crystal & space group & case & functional & remark & result \\
\hline
monoclinic ordered Mn$_8$Sn$_{0.5}$Ge$_{0.5}$ & C2/m & +2.4% [010] uniaxial strain & DFT-r2SCAN & - & strain energy 4.584 meV/atom; uniaxial stress (tension positive) 5.377 GPa \\
Mg4Pd3In & P4/mmm & - & DFT-r2SCAN & - & ΔH$_f$ -0.58 eV/atom \\
TiRuAl2 & F-43m & +2.25% biaxial strain in the (111) plane & DFT (LDA) & doubtful: the gap is so narrow that the bands may be inverted & electron effective mass m* 0.35 m0 \\
monoclinic Au$_2$ZnSiS$_3$Se & Cm & - & evGW0@r²SCAN & - & threshold energy for strong absorption (10 per micrometer) 3.067 eV; reflectivity at 589 nm 23.24 %; index of refraction n for 589 nm light 2.861; k at 589 nm 0.001; index of refraction n for 193 nm light 2.155; k at 193 nm 1.658 \\
hexagonal NbMoSeTe$_3$ & P$\bar{6}$m2 & -0.75% [1$\bar{1}$00] uniaxial strain & r²SCAN+rVV10 & - & atomic volume 25.0 Å³ per atom \\
tetragonal Mn$_2$AgSnTe$_4$ & I$\bar{4}$2m & - & DFT-HSE06 & - & calculated energy gap 0.00 eV \\
cubic EuMg$_2$La & Fm$\bar{3}$m & - & PET-OMat-S (machine-learned potential) & - & lowest q = 0 optical phonon frequency ν$_{opt}$ (minus sign if imaginary) 88.04 cm^-1 \\
orthorhombic Na$_2$Pt$_3$O$_4$ & Immm & - & MACE-MPA-0 (machine-learned potential) & without LO-TO splitting & highest optical phonon frequency at Γ 470 cm^-1 \\